{"formula": "GaIn₃P₂Sb₂", "sg": "P1", "case": "Sb-site As (site 2 of 2), 1 in 8", "xc": "GGA-PBEsol", "substitutional energy [eV]": -0.28}
{"formula": "ZrCo₂Si₂", "sg": "I4/mmm", "case": "Co-site Mg, 1 in 10", "xc": "SOGGA", "substitutional energy [eV]": 2.51}
{"formula": "ZnCdMg₂Se₄", "sg": "I4̄2m", "case": "Se-site As, 1 in 16", "xc": "HSE", "remark": "doubtful: it includes the strain energy of another functional's geometry", "substitutional energy [eV]": 2.89}
{"formula": "pyrite PtN₂", "case": "Pt-site vanadium, 1 in 8", "xc": "DFT-LDA", "remark": "doubtful: it includes the strain energy of another functional's geometry", "substitutional energy [eV]": -0.37}
{"formula": "ZnAu₃", "sg": "P6̄m2", "case": "Zn-site Ga, 1 in 9", "xc": "r²SCAN", "remark": "doubtful", "substitutional energy [eV]": 0.02}
{"formula": "Ti₈CN₄", "sg": "P4̄m2", "case": "Ti-site Nb (site 4 of 4), 1 in 16", "xc": "HSE", "substitutional energy [eV]": 0.65}
{"formula": "Mg2PdAu4Zn", "sg": "P4/mmm", "case": "In substituting for Au, 1 in 16", "xc": "r2SCAN+rVV10+SOC", "remark": "doubtful: it includes the strain energy of another functional's geometry", "substitutional energy [eV]": 0.27}
{"formula": "RuB2", "sg": "Pmmn", "case": "Ge substituting for Ru, 1 in 8", "xc": "HSE", "remark": "doubtful: it includes the strain energy of another functional's geometry", "substitutional energy [eV]": 5.15}
{"formula": "AlHf₃N₂", "sg": "P6₃/mmc", "case": "Al-site Ge, 1 in 8", "xc": "r2SCAN+SOC", "remark": "doubtful: it includes the strain energy of another functional's geometry", "substitutional energy [eV]": -0.19}
{"formula": "2H delafossite CuYO₂", "case": "Y-site Sb, 1 in 8", "xc": "revTPSS", "remark": "doubtful: it includes the strain energy of another functional's geometry", "substitutional energy [eV]": 6.46}
{"formula": "Mg2CdZnS4", "sg": "I-42m", "case": "Ag substituting for Cd, 1 in 5", "xc": "GGA-PBEsol", "substitutional energy [eV]": 2.12}
{"formula": "Al₂CdTe₄", "sg": "P4̄2m", "case": "Al-site Mg, 1 in 8", "xc": "DFT-LDA", "remark": "doubtful: it includes the strain energy of another functional's geometry", "substitutional energy [eV]": 0.13}
{"formula": "alpha-P3N5", "sg": "C2/c", "case": "C substituting for N (site 2 of 3), 1 in 20", "xc": "r²SCAN", "substitutional energy [eV]": 3.60}
{"formula": "chalcopyrite-type SnZnP₂", "case": "Zn-site Ag, 1 in 8", "xc": "r²SCAN", "substitutional energy [eV]": 1.66}
{"formula": "TiS₂", "sg": "I4₁/amd", "case": "Ti-site Sc, 1 in 8", "xc": "GGA-PBEsol", "substitutional energy [eV]": -0.17}
{"formula": "Ba3V2O8", "sg": "R-3m", "case": "Ti substituting for V, 1 in 4", "xc": "r²SCAN", "substitutional energy [eV]": 1.93}